Calculated properties

## RuAl (110) surface, bare before adsorption, with 8.0 × 10¹⁴ F atoms/cm² adsorbed, 1.00 nm² surface cell
r2SCAN+rVV10 results
remark: a rebuilt layer, which a real surface needn't reach; r2SCAN+rVV10's magnetism here may be an artefact
mean Bader charge before the modification (lifted surface Al bonded to 3 F of the added atoms): 1.72 e
mean Bader charge after the modification (lifted surface Al bonded to 3 F of the added atoms): 2.18 e
mean length of the intact back bonds to Ru before the modification (lifted surface Al bonded to 3 F of the added atoms): 2.578 Å
mean length of the intact back bonds to Ru after the modification (lifted surface Al bonded to 3 F of the added atoms): 2.740 Å

## rhodium vacancy at the rhodium/silicon-terminated (100) face of RhSi in the B20 structure, unreconstructed, termination with the lowest surface energy
RPBE + transition-state theory with r2SCAN vibrations results
remark: the same calculation in r2SCAN missed its lab check on pure metals' adatoms
log10 of the defect's own diffusion coefficient in cm²/s at 300 °C (along the slower of two perpendicular surface axes): -18.6
log10 of the surface mass-transport diffusivity δD in cm³/s at 100 °C (along the slower of two perpendicular surface axes, stoichiometric crystal): -48.7
log10 of the surface mass-transport diffusivity δD in cm³/s at 300 °C (along the slower of two perpendicular surface axes, stoichiometric crystal): -34.6
log10 of the surface mass-transport diffusivity δD in cm³/s at 400 °C (along the slower of two perpendicular surface axes, stoichiometric crystal): -30.7

## Sc-substituted wurtzite AlN (33.3% cation-site substitution), (0001) film, +1% biaxial strain, one Al32Sc16N48 SQS
LDA results
remark: not checked against measurements
static permittivity perpendicular to c (at fixed strain): 9.91
static permittivity along c (at fixed strain): 14.93

## H3O⁺-promoted hydrolysis of the Si–F bond of Si(OH)2F-F in aqueous acid, 1 M etchant, 3 more waters treated explicitly, associative channel
r2SCAN-D4/SMD//B3LYP-D4 results
remark: this method missed its lab check; the change with temperature is unreliable; probably too high, as the hydronium must stay beside the bond
log10 of the Eyring rate per bond in s⁻¹ (80 °C, 1 mol/L of etchant): -0.9
log10 of the Eyring rate per bond in s⁻¹ (160 °C, 1 mol/L of etchant): -0.5

## AlAs (aluminum arsenide) in F-43m, (110) APB, after a lateral shift from the ideal structure, 2% in-plane biaxial compressive strain, fault spacing 30 Å
HSE06 on r2SCAN geometries results
remark: not checked against measurements
calculated band gap narrowing: 0.314 eV
valence band edge relative to the perfect crystal's: 0.272 eV
conduction band edge relative to the perfect crystal's: -0.043 eV
calculated band gap without the fault: 1.802 eV

## F⁻ + SF4CF3 dissociation channel of isolated CF3SF5⁻, parent molecule: trifluoromethylsulfur pentafluoride
ωB97M-V//ωB97X-D3(BJ) results
remark: not checked against measurements
dissociation energy at 0 K: 2.47 eV

## amorphous SiBCN with 8 at.% H (Si28B24N54C8H10 model), reaction Si-C + HF → Si-F + H-C of one molecule with one Si-C bond, one typical bond, r = 1.9 Å, θ(Si–C–X) = 99°/107°/119°, nearest neighbors of attacked Si: 3 N and 1 C, of leaving C: 2 B and 2 Si
r2SCAN+rVV10 results
remark: this method missed its lab check on reaction energies; the glass is a bond-switching model; other bonds change too; this glass's gap and easiest reactions may be those of defects; the molecule splits at another bond first
reaction energy (from the free gas and the empty glass, negative if favourable): -0.23 eV

## Sb-substituted wurtzite AlN (33.3% cation-site substitution), fully relaxed, single Al32Sb16N48 SQS
r2SCAN+rVV10 results
remark: not checked against measurements
lattice constant a: 3.272 Å
lattice constant c: 5.341 Å

## NbC (niobium carbide) in Fm-3m, (211) slab, 15.6 Å slab, relaxed in the 1×1 cell, a cut that shares one atomic plane's atoms between the two sides, with C outermost on one side and Nb on the other, on the side cut with Nb outermost, for the C atom 1.59 Å below the outermost atom
r²SCAN results
remark: may depend on the slab's thickness; r2SCAN probably overstates the clean faces' magnetism
outward displacement from the bulk site: 0.04 Å
lateral displacement from the bulk site: 0.04 Å
Bader charge: -1.87 e
shortest C-Nb distance: 2.109 Å

## the gas-phase reaction HfEt4 + NH3 → HfEt3(NH2) + C2H6
CCSD(T)//PBE0-D3(BJ) results
remark: not checked against measurements
reaction enthalpy at 298 K: -129.9 kJ/mol

## amorphous SiO2 with a free OH density of 1.4 nm⁻², etch step (*O)3Si(OH) + HCl(g) → (*O)3SiCl + H2O(g) (HCl replacing OH), at the silicon atom originally bound to oxygen at 1.62, 1.64, 1.64 and 1.66 Å, with the 1.62 Å bond being cleaved, 1.45 nm² slab model
transition-state theory on RPBE//r2SCAN+rVV10 results
remark: r2SCAN+rVV10 missed its lab check on barriers; one patch of a glass that a learned potential made; one site of one small amorphous model; other bonds change too; the surface is metastable, as it has a lower form
log10 of the rate of crossing the barrier in s⁻¹ (from the gas at 1 Torr, per free site, 25 °C): -19.4
log10 of the rate of crossing the barrier in s⁻¹ (from the gas at 1 Torr, per free site, 250 °C): -10.3
log10 of the rate of crossing the barrier in s⁻¹ (from the gas at 1 Torr, per free site, 600 °C): -5.4

## amorphous In-Ga oxide (In:Ga = 1:1), O atom (bonded to 1 In and 2 Ga; 3.46 Å from the defect) at interstitial H (charge -1; as H on metal; nearest metals Ga at 1.7 Å, Ga at 2.2 Å, In at 2.3 Å, In at 2.9 Å and Ga at 3.1 Å)
r²SCAN results
remark: not checked against measurements; a learned potential made the glass; usually not the lowest form at this charge; includes a lasting rearrangement of the glass; without the cell's charged background, about 0.2 eV higher per unit of positive charge; with the core hole its sign may differ
initial-state O 1s binding-energy shift (relative to its element's mean in the defect-free film): -0.12 eV
initial-state O 1s binding-energy shift (relative to the same atom without the defect): -0.29 eV

## gas-phase reaction RuCpCl(CO)2 → RuCp(CO)2 + Cl
ωB97M(2)//PBE0-D3(BJ) results
remark: not checked against measurements
bond dissociation enthalpy at 298 K: 335.0 kJ/mol

## L12 Al3Sc, titanium on the aluminum site
r²SCAN results
remark: not checked against measurements
slope of the formation energy with tensile strain under uniaxial stress along [100] (maximum over orientations): -8 meV/%

## reaction MoHCp(CO)3* + O* → MoHCp(CO)2* + CO2* on Mo(110)
r2SCAN+rVV10//rev-vdW-DF2 results
remark: this method puts whole depositions too far uphill
reaction energy (each species adsorbed separately): 0.84 eV

## Ge-doped t-Hf0.5Zr0.5O2 (P42/nmc, 9.38% Ge on cation sites), fully relaxed, single Zr15Hf14Ge3O64 SQS
r2SCAN+rVV10 results
remark: not checked against measurements; the tetragonal cell is distorted, and is tetragonal only on average
mean optical permittivity: 4.83

## the aqueous cleavage of the Si-Ge bond of SiH2(OH)-GeH3 (a cluster model of SiGe) by OH⁻, 3 further explicit waters, etchant at 1 mol/L, associative path
DLPNO-CCSD(T)/CBS//B3LYP-D4 plus ωB97M-V/SMD solvation results
remark: this method missed its lab check; ωB97M-V's barriers for Ge and SiGe are far above those from measured etch rates
Gibbs energy barrier at 25 °C (largest rise from the reactants or any minimum reached first): 69.0 kJ/mol
log10 of the Eyring rate per bond in s⁻¹ (25 °C, 1 mol/L of etchant): 0.7

## the gas-phase dissociative ionization e⁻ + BH2I → BHI + H⁺ + 2 e⁻
r2SCAN-D4//ωB97X-D3(BJ) results
remark: not checked against measurements
thermochemical threshold energy at 0 K: 17.79 eV

## breaking of the Ge-O bond in a cluster model of GeO2, GeCl(OH)2-OGeH3, on reaction with HF in the aqueous phase, 1 M etchant, 3 more waters treated explicitly, associative channel
ωB97M-V/C-PCM//B3LYP-D4 results
remark: this method missed its lab check
Gibbs energy barrier at 25 °C (largest rise from the reactants or any minimum reached first): 35.0 kJ/mol
log10 of the Eyring rate per bond in s⁻¹ (25 °C, 1 mol/L of etchant): 6.7

## freestanding ZrO2 membrane with (101) faces and 8 cation layers, derived from the polar oIII polymorph (Pca2_1), 37 Å² surface cell with 1 N on the positive face and 1 F on the negative, each in place of one O, polar along [001]
r2SCAN on r2SCAN+rVV10 geometries results
remark: not checked against measurements
surface energy (mean of both faces, relative to the crystal and free HF and NH3 and H2O at 0 K): 1.8 J/m²
energy relative to the bulk monoclinic (P21/c) phase and free HF and NH3 and H2O at 0 K: 577.5 meV per cation
energy of the crystal that it was cut from relative to the bulk monoclinic (P21/c) phase: 50.0 meV per cation
energy change from the bare film (per pair of charges put on the faces, taking up HF and NH3 and giving off H2O, negative if favorable): -0.360 eV
vacuum level at the polarization's positive face minus that at its negative face: -0.94 eV

## Al2O3 glass, reaction Al-O + CH3OH → Al-OCH3 + H-O of one molecule with one Al-O bond, single typical site: bond length 1.77 Å, Al under attack with 5 O neighbors, departing O with 3 Al neighbors and angles to the bond of 127° and 130°
r2SCAN on r2SCAN+rVV10 geometries results
remark: the same calculation in r2SCAN+rVV10 missed its lab check on reaction energies; a learned potential made the glass; other bonds change too; the search is unsure in glasses with a metal; the molecule splits at another bond first
reaction energy (from the free gas and the empty glass, negative if favourable): 2.52 eV

## aqueous cleavage of the Si-O bond of SiF3-OSO2OH (a cluster model of SiO2 in sulfuric acid) by acid hydrolysis with H3O⁺, 1 M etchant, 3 more waters treated explicitly, associative channel
ωB97M-V/SMD//B3LYP-D4 results
remark: this method missed its lab check; probably too high, as the hydronium must stay beside the bond
Gibbs energy of the reactant complex relative to the separated reactants (25 °C): -6.4 kJ/mol
Gibbs energy of the first transition state relative to the separated reactants (Si-O forms, 25 °C): 15.1 kJ/mol
Gibbs energy of the first intermediate relative to the separated reactants (adduct, 25 °C): 11.9 kJ/mol
Gibbs energy of the second intermediate relative to the separated reactants (adduct, 25 °C): -9.8 kJ/mol
Gibbs energy of the third transition state relative to the separated reactants (Si-O breaks and 2 H transfers, 25 °C): 15.0 kJ/mol
Gibbs energy of the third intermediate relative to the separated reactants (adduct, 25 °C): 7.4 kJ/mol

## In2O3 in the amorphous phase, In atom (bonded to 5 O; 3.94 Å from the defect) at interstitial H (charge -1; as H on metal; nearest metals In at 1.8 Å, In at 2.0 Å, In at 2.5 Å, In at 3.3 Å and In at 3.7 Å)
HSE06 on r2SCAN geometries results
remark: such values missed their lab check, which had only other elements; a learned potential made the glass; usually not the lowest form at this charge; the sign means little, as η is near 1
quadrupole coupling C_Q of ¹¹⁵In: 180 MHz

## zinc blende InP, cobalt on the indium site
r2SCAN+rVV10 with HSE06 band edges results
remark: less sure for a partly filled d or f shell; a charge may not be stable; this method missed its lab check
transition level above valence band (+2/0): 0.01 eV
transition level below conduction band (+2/0): 1.40 eV

## clean (100)-oriented TiN surface, reaction [C2H5O]* + MoCl5 → Cl* + [C2H5O]MoCl4 at a full inhibitor layer of ethanol (bound by EtOH → C2H5O* + ½ H2; 6.7 per nm²), surface cell area 1.78 nm², p = 10 Pa
transition-state theory on rev-vdW-DF2//r2SCAN+rVV10 results
remark: not checked against measurements; each molecule is taken to wait as the bound ion; from a constrained structure, not a true saddle; with estimated vibrations
log10 of the reaction probability per collision (400 °C): -14.5

## gas-phase dissociation VO(OMe)⁻ → V(OMe)⁻ + O
ωB97M-V//ωB97X-D3(BJ) results
remark: not checked against measurements
dissociation energy at 0 K: 6.84 eV

## gaseous ZrCl4, name: zirconium tetrachloride
PBE0-D3(BJ)//ωB97X-D3(BJ) results
vertical ionization energy: 11.48 eV

## pristine Cu(111), reaction C2H3O2* → C2H3O* + O* at a full inhibitor layer of acetic acid (bound by AcOH → C2H3O2* + ½ H2; 6.7 per nm²), 1.48 nm² supercell
r2SCAN+rVV10 results
C-O distance at the transition state (a bond that the reaction breaks): 2.02 Å
lower bound on the transition state's imaginary frequency: 293 cm-1

## diamond cubic Si in Fd-3m, N on Si's site next to a vacancy of Si, charge 0, spin 1/2, about Cs symmetry, nucleus: Si with 4 Si at 2.35 to 2.36 Å, 5.88 Å from the atom with the most spin
HSE06 results
remark: the isotropic part lacks core polarization
principal ²⁹Si hyperfine value (smallest in size): -10.1 MHz
principal ²⁹Si hyperfine value (middle in size): -10.5 MHz
principal ²⁹Si hyperfine value (largest in size): -15.5 MHz

## HfAl in Cmcm, interstitial Hf, having pushed one Al off its site
RPBE + dilute-defect thermodynamics results
remark: not checked against measurements; may depend on the cell's size
effective formation energy at low temperature (stoichiometric crystal): 3.78 eV

## gaseous SnMe3(NHtBu)
PBE0-D3(BJ) results
dipole moment: 0.72 D
HOMO energy: -6.07 eV
calculated HOMO-LUMO gap: 5.68 eV
zero-point energy: 644.8 kJ/mol
standard entropy at 298 K: 518 J/(mol K)
harmonic wavenumber of the strongest infrared band: 777 cm-1

## InGaZnO4 in P2/m, Hf on In's site, with its cations ordered, in its lowest form at each charge
HSE06 results
remark: not checked against measurements
relaxation volume (charge +1, Fermi level at the valence band top): 0.5 Å³
relaxation volume (charge +1, Fermi level at the conduction band bottom): 4.2 Å³
slope of the formation energy with tensile biaxial strain in the (001) plane (charge +1, Fermi level at the valence band top): 56 meV/%
slope of the formation energy with tensile strain under uniaxial stress along [100] (charge +1, Fermi level at the valence band top): 2 meV/%